Calculated properties

At the HISS level, orthorhombic Co2InAg3Cu4 (Amm2) shows an electronic density of states near the Fermi level (within about 0.2 eV) of 0.262 states/eV per atom, a spin polarization ratio near the Fermi energy of -1.94 % and a largest on-site spin moment of 1.912 Bohr magnetons. According to DFT-PBEsol, orthorhombic Zr3SiP (Cmcm) has an electronic density of states near the Fermi level (within about 0.2 eV) of 0.693 states/eV per atom, a Voigt–Reuss–Hill shear modulus of 46.57 GPa, a modulus of elasticity (Hill average) of 124.5 GPa, a VRH Poisson's ratio of 0.337, a polycrystalline longitudinal elastic wave velocity v_l of 5.728 km s⁻¹ and a v_t (polycrystal) of 2.844 km s⁻¹. According to DFT (r2SCAN), hexagonal Mo2AlN (P63/mmc) (+2% biaxial strain in the (11-20) plane) has an electronic density of states near the Fermi level (within about 0.2 eV) of 0.569 states/eV per atom, an E_strain of 10.46 meV/atom and a half-trace of the in-plane stress tensor (compression negative) of 7.539 GPa. At the SOGGA11 level, hexagonal MgYCu2 (P63/mmc) shows an electronic density of states near the Fermi level (within about 0.2 eV) of 0.744 states/eV per atom. According to DFT (r2SCAN), monoclinic CoPt2PdSi4 (Pm) (remark: doubtful: the average over energy may be far from the value at the Fermi level itself, and can even change the other way) has an electronic density of states near the Fermi level (within about 0.2 eV) of 0.236 states/eV per atom. At the DFT (r2SCAN) level, trigonal Cr2PdTe6 (P-31m) (at 4 GPa) shows an electronic density of states near the Fermi level (within about 0.2 eV) of 0.349 states/eV per atom, a spin polarization ratio near the Fermi energy of 29.90 % and a largest on-site spin moment of 2.679 Bohr magnetons. According to DFT-PBEsol, monoclinic Mo2Cr2C3 (C2/m) (+1.5% uniaxial strain along [010]) has an electronic density of states near the Fermi level (within about 0.2 eV) of 0.672 states/eV per atom, an E_strain of 2.474 meV/atom and an applied uniaxial stress (σ > 0 for tension) of 4.969 GPa. According to DFT (r2SCAN), rhombohedral TaTiCo3Cu (R3m) (+1.6% uniaxial strain along [0001]) has an electronic density of states near the Fermi level (within about 0.2 eV) of 1.198 states/eV per atom, an E_strain of 3.225 meV/atom and an applied uniaxial stress (σ > 0 for tension) of 4.896 GPa. At the DFT (r2SCAN) level, Ru3Co (Pmm2) shows an electronic density of states near the Fermi level (within about 0.2 eV) of 0.959 states/eV per atom, a ⟨v_F⟩ of 3.972 10⁵ m/s, a spin polarization ratio near the Fermi energy of -1.43 % and a largest on-site spin moment of 1.397 Bohr magnetons. At the r2SCAN+D3(BJ)-ATM level, rhombohedral Sc4Ir3 (R-3m) (+1% uniaxial strain along [11-20]) shows an electronic density of states near the Fermi level (within about 0.2 eV) of 0.585 states/eV per atom. According to DFT (r2SCAN), tetragonal PtPd3Ni4 (I4/mmm) (+3% biaxial strain in the (001) plane, other dimensions held) has an electronic density of states near the Fermi level (within about 0.2 eV) of 1.232 states/eV per atom, a spin polarization ratio near the Fermi energy of -77.72 % and a largest on-site spin moment of 0.946 Bohr magnetons. At the hybrid DFT (HSE06) level, monoclinic Mo5Ru (C2/m) shows an electronic density of states near the Fermi level (within about 0.2 eV) of 0.575 states/eV per atom. According to DFT-PBEsol, Ag3CuAl4 (Pmmm) has an electronic density of states near the Fermi level (within about 0.2 eV) of 0.358 states/eV per atom. At the r2SCAN+rVV10 level, monoclinic RhCu4Al5 (C2/m) (+1.5% biaxial strain in the (010) plane) shows an electronic density of states near the Fermi level (within about 0.2 eV) of 0.267 states/eV per atom, an E_strain of 5.216 meV/atom and a half-trace of the in-plane stress tensor (compression negative) of 3.982 GPa. According to DFT-PBEsol, monoclinic ZnV2Se4 (C2/m) has an electronic density of states near the Fermi level (within about 0.2 eV) of 0.505 states/eV per atom. At the r2SCAN+D3(BJ) level, monoclinic VSnSe3Te (Pm) (on the lattice of VPtSe3Te) shows an electronic density of states near the Fermi level (within about 0.2 eV) of 0.570 states/eV per atom, a spin polarization ratio near the Fermi energy of 44.66 % and a largest on-site spin moment of 1.668 Bohr magnetons.